DFT results

crystal, system, method, ECN(Ce), mean bond length at Ce sites [angstrom], ECN(Hf), mean bond length at Hf sites [angstrom], ECN(O), mean bond length at O sites [angstrom]
antipolar orthorhombic (Pbca) HfO2 with Ce on 12.5% of the cation sites, "clamped to the polar phase's (111) plane at +2% biaxial strain, in its own lowest orientation, one quasi-random Hf28Ce4O64 cell", r2SCAN+rVV10, 6.8, 2.282, 6.8, 2.154, 3.4, 2.164